(110) YAu4 surface (C2/m), 10.6 Å thick layer
functional: rMS-RPBEl
work function: 4.55 eV

zirconium digermanide (P21/m)
functional: r²SCAN+SOC
density of states within about 0.4 eV of the Fermi level: 0.279 states/eV per atom

ZrS2Br2, neutral Zr vacancy in a sheet, 30-atom cell, from the pure elements
functional: SevenNet-l3i5+D3(BJ) (machine-learned potential)
formation energy: 6.28 eV

La2RuFeSi4 (Amm2)
functional: HSE06
density of states within about 0.2 eV of the Fermi level: 0.344 states/eV per atom

In5CP3N (Cm)
functional: vdW-DF-cx
remark: doubtful: it includes the strain energy of another functional's geometry
energy of mixing from In5CN4 and In5CP4 in the I4/m structure: 64.08 meV/atom

Nb2Au, (100) film, about 8 Å thick
functional: PBEsol
work function: 3.84 eV

PtAg15 (P-6m2), neutral Ag vacancy (site 1 of 5), 32-atom cell
functional: HSE06
density of states within about 0.4 eV of the Fermi level: 0.247 states/eV per atom

Zn3CoF8 (C2/m)
functional: LDA+U
largest spin moment on one atom: 2.704 μB

Ca2RhZn3, (10-10)-oriented film, film thickness ~9 Å, plane indexed on the ordered lattice, Y replacing the outermost Ca atoms
functional: HSE06
work function: 3.00 eV

MgCr3Fe2O8 (R3m)
functional: TASK
density of states within about 0.4 eV of the Fermi level: 0.434 states/eV per atom
spin polarisation near the Fermi level: -2.03 %
largest spin moment on one atom: 4.054 μB

BaPt2Zn4 (P42/mnm), Au on the Pt site, 1 of 8 replaced
functional: PBEsol
substitution energy: 0.51 eV

MgTiRh4Zn2 (P4/mmm)
functional: r²SCAN
density of states within about 0.4 eV of the Fermi level: 0.391 states/eV per atom

(100) Mg2B surface (C2/m), 10.8 Å thick layer
functional: optB86b-vdW
density of states within about 0.2 eV of the Fermi level: 0.302 states/eV per atom

Ca3BSbO3 (P63/mmc)
functional: M06-SX
calculated widest gap near the Fermi level: 2.871 eV
calculated gap between filled and empty levels: 2.871 eV

Cs3AuGe4 (Pmmn), (100) surface, 17.8 Å film
functional: r²SCAN+D3(BJ)
electron affinity: 1.85 eV

FeAuZn (P4/nmm)
functional: r²SCAN+rVV10
density of states within about 0.4 eV of the Fermi level: 0.460 states/eV per atom
spin polarisation near the Fermi level: -41.28 %
largest spin moment on one atom: 2.808 μB

Si3CGe2 (Imm2), neutral C self-interstitial, cell size N_atoms = 30
functional: PBEsol
density of states within about 0.4 eV of the Fermi level: 0.131 states/eV per atom

Ag7AuSn (Imm2)
functional: PBEsol+D3(BJ)
remark: doubtful: it includes the strain energy of another functional's geometry
formation energy: -0.02 eV per atom

In2Al4P3Sb3 (P3m1), Cd on the In site (next to 3 P and 1 Sb), 1 of 8 replaced
functional: PBEsol
lattice constant a: 4.175 Å
lattice constant c: 20.74 Å
mean distance from the doped site to its 4 nearest neighbours: 2.586 Å
change in volume per atom: -0.536 %

RbGdO2 (R-3m)
functional: DD-RSH-CAM
calculated widest gap near the Fermi level: 6.061 eV
calculated gap between filled and empty levels: 6.061 eV
largest spin moment on one atom: 6.996 μB

MnPt3Ni8 (P2/m), neutral Ni-on-Pt antisite defect (next to 12 Ni), 24-atom supercell, referenced to the pure elements
functional: r²SCAN
formation energy: 0.62 eV

Hf2Zn3Ga (Fmmm)
functional: r²SCAN+SOC
density of states within about 0.4 eV of the Fermi level: 0.402 states/eV per atom

MgLa2Pd2 (P4/mbm), neutral He at an interstitial site, 30-atom supercell, referenced to the pure elements
functional: r²SCAN
formation energy: 1.28 eV

MgHf2Ni2 (P4/mbm)
functional: MACE-MPA-0 (machine-learned potential)
shear modulus (Hill average): 41.72 GPa
Young's modulus (Hill average): 112.0 GPa
elastic constant C11: 140.6 GPa
elastic constant C12: 105.0 GPa
elastic constant C13: 95.45 GPa
elastic constant C33: 195.4 GPa

KLa2TaO6 (R3), Sr on the K site, 1 of 4 replaced
functional: r²SCAN
net spin moment of the cell: 1 μB
largest spin moment on one atom: 0.267 μB

(010) Hf4NbC2N3 surface (Cm), 9.0 Å thick layer
functional: vdW-DF3-opt1
work function: 2.99 eV

(100) CaY3Zr2N6 surface (C2/m), 7.1 Å thick layer
functional: HSE06
calculated band gap: 0.00 eV

Ta3Nb5N6 (Amm2)
functional: HSEsol
density of states within about 0.4 eV of the Fermi level: 0.284 states/eV per atom
energy of mixing from Nb4N3 and Ta4N3 in the I4/mmm structure: 0.489 meV/atom

HfNi2Si2 (P4/nmm)
functional: HISS
density of states within about 0.4 eV of the Fermi level: 0.308 states/eV per atom

(001) Pd8AuZn2 surface (C2/m), 5.9 Å thick layer
functional: r²SCAN
density of states within about 0.2 eV of the Fermi level: 0.702 states/eV per atom

Mg3Y3PtPd2 (P-62m)
functional: PBEsol
volume: 21.0 Å³ per atom

Hf2Cu2GeSiSb2 (P-4m2)
functional: PBEsol
density of states within about 0.4 eV of the Fermi level: 0.251 states/eV per atom